First-principles data

* Rb2HgTeO4 (I-4, No. 82): r2SCAN+rVV10 Te–O nearest-neighbor distance 1.82 Å, Rb–O nearest-neighbor distance 2.72 Å, Hg–O nearest-neighbor distance 3.12 Å
* Ca2CuO2Br (R-3m, No. 166): DFT (r2SCAN) Cu–O nearest-neighbor distance 1.80 Å, Ca–O nearest-neighbor distance 2.26 Å, Ca–Br nearest-neighbor distance 3.10 Å
* LaGeF7 (P21/c): DFT (r2SCAN) Ge–F nearest-neighbor distance 1.80 Å, La–F nearest-neighbor distance 2.31 Å
* C20H12F6O4 (P-1, No. 2): r2SCAN+rVV10 C–H nearest-neighbor distance 1.08 Å, C–O nearest-neighbor distance 1.22 Å, C–F nearest-neighbor distance 1.33 Å, shortest C–C bond length 1.35 Å
* NdC6N9 (Cmcm, No. 63): DFT (r2SCAN) C–N nearest-neighbor distance 1.16 Å, Nd–N nearest-neighbor distance 2.52 Å
* Sr2MgPd4In3 (P-4m2, No. 115): DFT (r2SCAN) Pd–In nearest-neighbor distance 2.65 Å, Mg–Pd nearest-neighbor distance 2.70 Å, Sr–Pd nearest-neighbor distance 3.42 Å
* Ca2Ag3 (Cmce, No. 64): DFT (r2SCAN) shortest Ag–Ag bond length 2.76 Å, Ca–Ag nearest-neighbor distance 3.10 Å
* Hf6PdGe2 (P-62m): DFT (r2SCAN) Hf–Pd nearest-neighbor distance 2.66 Å, Hf–Ge nearest-neighbor distance 2.83 Å